Relaxed structures from a DFT study of Zn on Si's site in SiC (P63mc)

They can include metastable forms and reference structures, such as a clean host or a free molecule. Learned potentials proposed many of the starting structures, and made any amorphous part.

A periodic cell (C80Si79Zn, charge -1, net moment 1 μB), relaxed in HSE06:
160
Lattice="-6.1558 10.6622 0 7.6948 -2.6655 -10.0772 -12.3116 -5.3311 0" pbc="T T T"
Si -0.003 -5.333 -10.075
Si -4.614 -2.669 -10.074
Si -1.541 -2.668 -10.075
Si 1.536 -2.668 -10.076
Si -6.15 0.002 -10.072
Si -3.079 -0.015 -10.055
Si -0.006 0.002 -10.07
Si -7.697 2.668 -10.076
Si -4.63 2.671 -10.055
Si -1.525 2.673 -10.055
Si 1.543 2.67 -10.074
Si -3.079 5.323 -10.069
Si 0.005 5.331 -10.074
C -6.162 -5.341 -8.189
C -3.08 -5.332 -8.19
C -7.685 -2.668 -8.189
C -4.63 -2.692 -8.188
C -1.527 -2.683 -8.188
C 1.54 -2.665 -8.187
C 4.613 -2.667 -8.188
C -3.08 -0.144 -8.213
C -9.231 0.002 -8.19
C -6.155 -0.001 -8.186
C 0 0 -8.185
C 3.079 -0.001 -8.188
C -10.779 2.674 -8.189
C -7.725 2.664 -8.189
C -4.743 2.734 -8.214
C -1.411 2.739 -8.214
C 1.571 2.665 -8.188
C -6.165 5.348 -8.188
C -3.078 5.329 -8.185
C 0.016 5.358 -8.187
Zn -3.077 1.777 -7.652
Si -4.617 -6.218 -7.559
Si -6.155 -3.566 -7.56
Si -3.076 -3.554 -7.563
Si -0.003 -3.556 -7.562
Si -7.687 -0.886 -7.562
Si -4.606 -0.904 -7.57
Si -1.552 -0.9 -7.571
Si 1.534 -0.887 -7.561
Si 4.613 -0.894 -7.559
Si -9.245 1.78 -7.561
Si -6.164 1.792 -7.57
Si 0.009 1.794 -7.571
Si 3.091 1.779 -7.561
Si -7.696 4.442 -7.563
Si -4.633 4.435 -7.57
Si -1.52 4.441 -7.571
Si 1.543 4.444 -7.563
Si -3.08 7.101 -7.56
Si 0.002 7.117 -7.56
C -7.695 -6.222 -5.663
C -9.229 -3.555 -5.664
C -6.156 -3.56 -5.663
C -3.077 -3.556 -5.663
C -10.771 -0.888 -5.665
C -7.694 -0.89 -5.666
C -4.621 -0.899 -5.664
C -1.536 -0.895 -5.666
C 1.539 -0.889 -5.665
C -12.311 1.781 -5.662
C -9.239 1.777 -5.663
C -6.166 1.777 -5.664
C 0.01 1.778 -5.666
C -10.773 4.443 -5.663
C -7.696 4.443 -5.663
C -4.621 4.447 -5.666
C -1.534 4.449 -5.666
C -6.155 7.108 -5.663
C -3.078 7.108 -5.663
C -3.079 1.776 -5.456
Si -6.156 -5.334 -5.036
Si -7.692 -2.665 -5.042
Si -4.618 -2.671 -5.039
Si -1.537 -2.667 -5.042
Si -9.232 0 -5.043
Si -6.155 0 -5.045
Si -3.079 -0.032 -5.039
Si -0.002 0.001 -5.047
Si 3.077 -0.001 -5.042
Si -10.774 2.667 -5.036
Si -7.699 2.665 -5.039
Si -4.644 2.68 -5.039
Si -1.512 2.68 -5.042
Si 1.543 2.665 -5.044
Si -9.233 5.331 -5.037
Si -6.156 5.332 -5.042
Si -3.078 5.328 -5.046
Si 0.001 5.333 -5.043
Si -4.617 7.996 -5.042
Si -1.539 7.995 -5.038
C -9.236 -5.332 -3.155
C -10.769 -2.665 -3.153
C -7.693 -2.664 -3.155
C -12.31 0 -3.154
C -9.231 -0.001 -3.155
C -6.156 -0.001 -3.151
C 0 0 -3.154
C -6.155 5.331 -3.153
C -3.076 5.33 -3.153
C -7.694 7.996 -3.153
C -4.616 7.997 -3.152
C -4.617 -2.671 -3.148
C -3.079 -0.01 -3.138
C -13.85 2.665 -3.149
C -10.773 2.666 -3.148
C -7.699 2.667 -3.148
C -4.625 2.669 -3.138
C -1.532 2.668 -3.14
C -12.313 5.329 -3.148
C -9.233 5.331 -3.148
Si -10.773 -4.442 -2.522
Si -7.698 -4.441 -2.522
Si -12.305 -1.774 -2.516
Si -9.231 -1.777 -2.52
Si -6.155 -1.779 -2.517
Si -3.078 -1.787 -2.512
Si -13.849 0.888 -2.519
Si -10.771 0.885 -2.521
Si -7.695 0.889 -2.518
Si -4.619 0.887 -2.519
Si -1.539 0.886 -2.521
Si -15.389 3.554 -2.518
Si -12.311 3.554 -2.507
Si -9.237 3.555 -2.506
Si -6.164 3.558 -2.512
Si -3.078 3.555 -2.52
Si -10.774 6.215 -2.507
Si -7.691 6.221 -2.52
Si -4.616 6.219 -2.521
Si -6.156 8.885 -2.521
C -10.777 -4.442 -0.628
C -12.312 -1.781 -0.624
C -9.234 -1.778 -0.628
C -6.156 -1.779 -0.623
C -13.848 0.888 -0.625
C -10.772 0.876 -0.639
C -7.695 0.888 -0.624
C -4.618 0.887 -0.623
C -1.542 0.886 -0.625
C -15.388 3.555 -0.625
C -12.31 3.554 -0.617
C -9.236 3.555 -0.615
C -6.158 3.556 -0.62
C -3.078 3.553 -0.624
C -13.862 6.225 -0.64
C -10.773 6.216 -0.615
C -7.682 6.226 -0.638
C -4.611 6.22 -0.627
C -9.234 8.881 -0.62
C -6.153 8.888 -0.627
Si -10.772 -2.666 -0.001
Si -15.385 0.001 0
Si -3.08 -0.004 0
Si -0.001 0.001 -0.001
Si -16.925 2.667 -0.001
Si -4.619 2.666 0
Si -1.54 2.663 -0.001

A periodic cell (C80Si79Zn, charge -2), relaxed in HSE06:
160
Lattice="-6.1558 10.6622 0 7.6948 -2.6655 -10.0772 -12.3116 -5.3311 0" pbc="T T T"
Si -4.596 2.678 -10.072
Si -1.559 2.679 -10.071
Si -3.077 5.307 -10.072
C -6.156 -5.33 -8.191
C -3.076 -5.331 -8.192
C -7.694 -2.667 -8.19
C -4.616 -2.663 -8.192
C -1.539 -2.665 -8.191
C 1.539 -2.664 -8.189
C 4.616 -2.666 -8.194
C -9.235 0 -8.19
C -6.161 0.001 -8.196
C -3.075 0.005 -8.198
C 0.001 0.001 -8.189
C 3.075 0.002 -8.196
C -10.774 2.667 -8.19
C -7.698 2.662 -8.196
C -4.632 2.657 -8.168
C -1.522 2.659 -8.166
C 1.541 2.665 -8.188
C -6.151 5.332 -8.198
C -3.077 5.349 -8.167
C 0 5.332 -8.191
Si -3.078 -3.554 -7.55
Si 0 -3.556 -7.56
Si -7.693 -0.889 -7.558
Si -4.616 -0.879 -7.566
Si -1.541 -0.886 -7.56
Si 1.536 -0.889 -7.56
Si 4.612 -0.891 -7.564
Si -9.234 1.779 -7.558
Si -6.159 1.776 -7.551
Si -3.077 1.783 -7.558
Si 3.079 1.777 -7.558
Si -7.687 4.439 -7.566
Si -4.613 4.441 -7.559
Si -1.542 4.442 -7.557
Si 1.537 4.443 -7.56
Si -0.002 7.109 -7.559
Si -4.616 -6.217 -7.549
Si -6.152 -3.553 -7.549
Si 0.002 1.776 -7.549
Si -3.078 7.111 -7.55
C -7.708 -6.226 -5.688
C -9.232 -3.555 -5.664
C -6.154 -3.554 -5.664
C -3.079 -3.554 -5.665
C -10.772 -0.888 -5.663
C -7.695 -0.889 -5.664
C -4.617 -0.873 -5.689
C -1.541 -0.887 -5.665
C 1.534 -0.889 -5.665
C -12.313 1.779 -5.664
C -9.235 1.778 -5.664
C -6.161 1.774 -5.659
C -3.074 1.781 -5.661
C 0.006 1.775 -5.654
C -10.773 4.445 -5.664
C -7.682 4.436 -5.689
C -4.614 4.443 -5.662
C -1.535 4.446 -5.658
C -6.157 7.107 -5.665
C -3.081 7.111 -5.656
Si -6.168 -5.337 -5.016
Si -10.768 -2.667 -5.036
Si -7.686 -2.67 -5.033
Si -4.615 -2.651 -5.017
Si -1.547 -2.67 -5.035
Si -12.31 0.005 -5.038
Si -9.23 0.002 -5.038
Si -6.152 0 -5.035
Si -3.082 0.003 -5.038
Si -0.004 -0.003 -5.036
Si 3.078 -0.004 -5.038
Si -10.773 2.676 -5.033
Si -7.694 2.67 -5.035
Si -4.618 2.665 -5.041
Si -1.536 2.668 -5.038
Si -9.221 5.326 -5.017
Si -6.157 5.327 -5.038
Si -3.077 5.332 -5.039
Si -4.621 7.996 -5.037
Si -1.542 8.002 -5.035
C -9.263 -5.329 -3.151
C -4.615 -2.525 -3.201
C -4.615 2.666 -3.151
C -12.437 5.26 -3.2
C -9.111 5.264 -3.201
C -7.697 7.996 -3.151
C -10.772 -2.664 -3.148
C -7.693 -2.667 -3.15
C -12.306 0.003 -3.149
C -9.234 0 -3.15
C -6.168 0.014 -3.148
C -3.064 0.024 -3.149
C -0.009 0 -3.148
C -13.863 2.641 -3.148
C -7.688 2.649 -3.148
C -10.773 2.67 -3.15
C -1.531 2.675 -3.148
C -6.128 5.334 -3.15
C -3.072 5.324 -3.149
C -4.621 7.996 -3.149
Si -7.687 -4.464 -2.535
Si -10.782 -4.446 -2.522
Si -12.306 -1.771 -2.52
Si -9.223 -1.78 -2.522
Si -6.13 -1.777 -2.534
Si -3.101 -1.775 -2.535
Si -13.851 0.884 -2.522
Si -10.768 0.901 -2.522
Si -7.69 0.892 -2.523
Si -4.619 0.885 -2.526
Si -1.541 0.897 -2.521
Si -15.391 3.554 -2.527
Si -12.326 3.574 -2.534
Si -9.221 3.578 -2.535
Si -6.158 3.556 -2.527
Si -3.078 3.552 -2.522
Zn -10.774 6.22 -2.516
Si -7.704 6.2 -2.535
Si -4.61 6.217 -2.523
Si -6.167 8.88 -2.522
C -10.775 -4.442 -0.625
C -12.31 -1.775 -0.625
C -9.232 -1.776 -0.626
C -6.151 -1.776 -0.628
C -13.85 0.887 -0.625
C -10.771 0.891 -0.626
C -7.694 0.89 -0.624
C -4.617 0.889 -0.627
C -1.539 0.891 -0.624
C -15.392 3.553 -0.63
C -12.314 3.557 -0.628
C -9.231 3.559 -0.628
C -6.156 3.555 -0.628
C -3.078 3.554 -0.625
C -13.851 6.217 -0.628
C -7.695 6.218 -0.626
C -4.615 6.219 -0.624
C -9.236 8.886 -0.628
C -6.157 8.886 -0.624
C -10.772 6.22 -0.472
Si -10.77 -2.665 -0.002
Si -7.684 -2.67 -0.014
Si -12.309 0.004 -0.001
Si -9.232 0.001 -0.004
Si -6.155 -0.008 -0.006
Si -3.081 -0.009 -0.008
Si -0.001 0 -0.002
Si -13.846 2.672 -0.009
Si -10.771 2.679 -0.014
Si -7.702 2.671 -0.006
Si -4.621 2.665 -0.006
Si -1.538 2.666 0
Si -15.382 5.333 -0.008
Si -6.164 5.334 -0.006
Si -3.077 5.332 -0.001
Si -7.704 7.992 -0.012
Si -4.617 7.998 -0.005
